Computed values

Compound  Symmetry  Method  Result  expt.
monoclinic ThPaSe₄  P2/m, No. 10  r2SCAN+D4  mass density 6.52 g/cm^3; formation energy with respect to competing phases 100 meV per atom  -
orthorhombic FePtB  Cmcm, No. 63  r2SCAN  mass density 13.31 g/cm^3; formation energy with respect to competing phases 85 meV per atom; E_coh 5.70 eV/atom; electronic density of states at the Fermi level N(EF) 0.47 per eV per atom  -
orthorhombic Ti₅Pt₂B₈  Pmmm, No. 47  r2SCAN  mass density 7.98 g/cm^3; formation energy with respect to competing phases 35 meV per atom; E_coh 6.67 eV/atom; electronic density of states at the Fermi level N(EF) 0.23 per eV per atom  -
monoclinic Zr₅IrTe₃  C2/m, No. 12  r2SCAN  mass density 7.96 g/cm^3; formation energy with respect to competing phases 58 meV per atom; E_coh 5.60 eV/atom; electronic density of states at the Fermi level N(EF) 0.75 per eV per atom  -
NaSc6HfTa2C6F6  C2/m  r2SCAN  mass density 5.81 g/cm^3; formation energy with respect to competing phases -38 meV per atom; E_coh 6.62 eV/atom; electronic density of states at the Fermi level N(EF) 0.13 per eV per atom  -
orthorhombic BaIrSn₂  Cmcm, No. 63  rev-vdW-DF2  mass density 8.91 g/cm^3; formation energy with respect to competing phases -22 meV per atom; electronic density of states at the Fermi level N(EF) 0.49 per eV per atom  -
triclinic alumina (Al₂O₃)  P1̄, No. 2  r2SCAN  mass density 3.62 g/cm^3; formation energy with respect to competing phases 44 meV per atom; E_coh 6.41 eV/atom  Al2O3 (corundum, R-3c): density = 3.9 g/cm³ (sapphire); Al2O3 (phase not stated): cohesive energy = 3076 kJ/mol (298 K, standard enthalpy of atomisation)
NH4Cd2ClF4  Pnma  r2SCAN  mass density 4.25 g/cm^3; formation energy with respect to competing phases 12 meV per atom; E_coh 3.32 eV/atom  -
monoclinic Ni₇Ge₃  C2/m, No. 12  r2SCAN  mass density 9.21 g/cm^3; formation energy with respect to competing phases 38 meV per atom; E_coh 4.64 eV/atom; electronic density of states at the Fermi level N(EF) 0.49 per eV per atom  -
monoclinic PtIn₂O₄  P2₁/c, No. 14  r2SCAN+rVV10  mass density 9.33 g/cm^3; formation energy with respect to competing phases 142 meV per atom; E_coh 4.67 eV/atom  -
tetragonal LiNiAu₆  P4/mmm, No. 123  r2SCAN  mass density 16.09 g/cm^3; formation energy with respect to competing phases 31 meV per atom; E_coh 3.50 eV/atom; electronic density of states at the Fermi level N(EF) 0.37 per eV per atom  -
AcAsS  P21/m  r2SCAN  mass density 6.93 g/cm^3; formation energy with respect to competing phases -84 meV per atom; E_coh 5.01 eV/atom  -
Mo2Os3Si  P63/mmc  LDA  mass density 15.31 g/cm^3; formation energy with respect to competing phases 297 meV per atom; electronic density of states at the Fermi level N(EF) 1.02 per eV per atom  -
orthorhombic CuPdO₂  Pmmm, No. 47  r2SCAN  mass density 7.20 g/cm^3; formation energy with respect to competing phases 35 meV per atom; E_coh 4.10 eV/atom; electronic density of states at the Fermi level N(EF) 0.16 per eV per atom  -
hexagonal Zr₃N₂Cl₂  P6₃/mmc, No. 194  r2SCAN  mass density 5.17 g/cm^3; formation energy with respect to competing phases 64 meV per atom; E_coh 6.07 eV/atom; electronic density of states at the Fermi level N(EF) 0.18 per eV per atom  -
triclinic SrPbAl₄O₂(BO₃)₄  P1̄, No. 2  r2SCAN  mass density 3.77 g/cm^3; E_coh 6.31 eV/atom  -
trigonal LiCaTeI  P3̄m1, No. 164  r2SCAN+rVV10  mass density 3.95 g/cm^3; formation energy with respect to competing phases 32 meV per atom; E_coh 3.55 eV/atom  -
RbInW2O8  P2/c  r2SCAN+rVV10  mass density 6.98 g/cm^3; formation energy with respect to competing phases 19 meV per atom; E_coh 5.88 eV/atom  -
hexagonal Zr₂Os₃Ga  P6₃/mmc, No. 194  LDA  mass density 14.18 g/cm^3; formation energy with respect to competing phases 101 meV per atom; electronic density of states at the Fermi level N(EF) 1.11 per eV per atom  -
rhombohedral LiCuZnTe₂  R3m, No. 160  r2SCAN  mass density 5.57 g/cm^3; formation energy with respect to competing phases 62 meV per atom; E_coh 2.84 eV/atom  -
cubic KAcTe₂  Fd3̄m, No. 227  r2SCAN+rVV10  mass density 5.33 g/cm^3; formation energy with respect to competing phases -107 meV per atom; E_coh 4.19 eV/atom  -
Cu3Au-type MnPt₃  -  r2SCAN  mass density 17.80 g/cm^3; formation energy with respect to competing phases -41 meV per atom; E_coh 5.58 eV/atom; electronic density of states at the Fermi level N(EF) 0.72 per eV per atom  -
monoclinic Fe₁₀Pt₁₇Al₃  P2/m, No. 10  r2SCAN  mass density 15.36 g/cm^3; E_coh 5.58 eV/atom; electronic density of states at the Fermi level N(EF) 0.432 per eV per atom  -
orthorhombic MnP₄O₁₁  Cmme, No. 67  r2SCAN+U+rVV10  mass density 2.44 g/cm^3; formation energy with respect to competing phases 111 meV per atom  -